Computed values

Crystal & Space group & Functional & Result \\
\hline
Ba$_8$NiPt$_7$Si$_8$ & R3, no. 146 & r2SCAN & bulk modulus 79 GPa \\
LaCdON & R-3m & r2SCAN & density 7.17 g/cm³; energy above competing phases 157 meV/atom; cohesive energy 4.80 eV/atom \\